DFT results

| Compound | Space group | System | experiment | Theory | Remark | Result |
|---|---|---|---|---|---|---|
| NaZnSb | P4/nmm, #129 | - | - | PET-OMAD-S (machine-learned potential) | - | ΔEf -0.29 eV/atom |
| TaTiSi2 | R-3m, #166 | - | - | MACE-MPA-0 (machine-learned potential) | without LO-TO splitting | highest-frequency Γ mode without LO–TO splitting 358 cm-1 |
| Zn3Sb2 | Pn-3m, #224 | - | - | PW91 | - | cell volume per atom 26.0 Å3/atom |
| HfTa3O8 | Pmmm | on the lattice of HfV3O8 | - | optB88-vdW | - | theoretical electronic band gap 0.00 eV |
| Li2MnV3O8 | P6_3mc, #186 | - | - | PBE | - | maximum local spin moment 4.009 μB |
| CoNi3O4 | Cmmm | - | - | r2SCAN+rVV10 | - | maximum local spin moment 2.587 μB |
| KCoF3 | P4/mmm, #123 | - | KCoF3 (perovskite, Pm-3m): density = 3.82 g/cm³ | r2SCAN | - | lattice constant a 4.019 Å; density 3.924 g/cm³; average nearest-neighbour interatomic distance 2.180 Å |
| MgO | - | under uniaxial strain of +0.75% in the [110] direction | - | PBE | - | direction-averaged hole mass mh (harmonic mean) 0.848 m0; strain energy 0.438 meV per atom; uniaxial stress σ (positive in tension) 2.162 GPa |